* ScTi<sub>2</sub>TaN<sub>4</sub> (P2/m): r2SCAN colour CIELAB (L*) 90, colour CIELAB (a*) -4, colour CIELAB (b*) 31, colour CIELAB (C*) 32